PZT 50/50 (Pb2ZrTiO6) (R3m, #160), scandium substituting for titanium (Sc_{Ti}); DD-RSH-CAM (remark: this charge state isn't settled); distance from the Sc atom to its nearest neighbour, O (charge +3): 2.00 Å; displacement of the Sc atom from the lattice site (charge +3): 0.24 Å; distance from the Sc atom to its nearest neighbour, O (charge -1): 2.05 Å; displacement of the Sc atom from the lattice site (charge -1): 0.04 Å